Calculated properties

When an ultrathin sheet of GeInGaTe₄ is calculated with PBEsol (remark: doubtful), the electron work function is 5.11 eV.
When a sheet of ZnIn2O4 is calculated with HSE06+D3(BJ) (remark: doubtful: this k-mesh is coarse for a metal), the electron work function is 6.95 eV.
We ran LDA on a sheet of NbSnTe4 and found that its electron work function is 5.31 eV.
We ran LDA on an ultrathin sheet of GeSeTe and found that its electron work function is 5.18 eV.
We ran WC on an ultrathin sheet of tantalum disulfide (TaS₂) (-2.4% uniaxial strain in its plane, at right angles to a shortest lattice vector) and found that its electron work function is 6.02 eV.
We ran r2SCAN on a sheet of Re2MoS6 and found that its electron work function is 4.19 eV.
We ran LDA on an ultrathin sheet of WReSeS₃ (+1% uniaxial strain along a shortest lattice vector) (remark: doubtful) and found that its electron work function is 4.32 eV.
We ran PBEsol on an ultrathin sheet of HfZrTaS₆ (remark: doubtful) and found that its electron work function is 5.32 eV.
When an ultrathin sheet of titanium ditelluride (TiTe₂) is calculated with PBEsol, the electron work function is 4.85 eV.
When an ultrathin sheet of SnGeBi₄Se₈ (+2% biaxial strain in its plane) is calculated with LDA (remark: doubtful), the electron work function is 5.88 eV.
When an ultrathin sheet of Nb₂S₂SeTe is calculated with HSEsol (remark: doubtful: this k-mesh is coarse for a metal), the electron work function is 6.01 eV.
We ran PBEsol on an ultrathin sheet of Nb₂S₃Te (remark: doubtful) and found that its electron work function is 5.75 eV.
We ran LDA on an ultrathin sheet of Ge₂S₃Te (+1.6% biaxial strain in its plane) and found that its electron work function is 5.54 eV.
When an ultrathin sheet of niobium dioxide (NbO₂) is calculated with optB88-vdW, the electron work function is 5.79 eV.
We ran PBEsol on a sheet of W3NbS7Se (remark: doubtful) and found that its electron work function is 5.63 eV.
We ran PBEsol on an ultrathin sheet of TaSSe (remark: doubtful) and found that its electron work function is 5.75 eV.
We ran PBEsol on a sheet of Sn2SeTe (-1.2% biaxial strain in its plane) (remark: doubtful) and found that its electron work function is 3.78 eV.
We ran r2SCAN on an ultrathin sheet of americium oxybromide (AmOBr) (remark: doubtful) and found that its electron work function is 5.66 eV.
We ran PBEsol on a sheet of HfSnSSe3 (on the lattice of TiSnSSe3) and found that its electron work function is 5.67 eV.
When an ultrathin sheet of PdNb₂S₆ is calculated with rev-vdW-DF2, the electron work function is 5.80 eV.
When an ultrathin sheet of WPtSe₂Te₂ is calculated with r2SCAN (remark: doubtful), the electron work function is 4.71 eV.
We ran r2SCAN on an ultrathin sheet of Ti₄Se₃Te₅ (remark: doubtful) and found that its electron work function is 5.03 eV.
When an ultrathin sheet of Ga₂Sb₂STe₅ is calculated with PBEsol (remark: doubtful), the electron work function is 4.74 eV.
When an ultrathin sheet of zinc indium selenide (ZnIn₂Se₄) (on the lattice of ZnIn2S4) is calculated with PBEsol (remark: doubtful), the electron work function is 6.08 eV.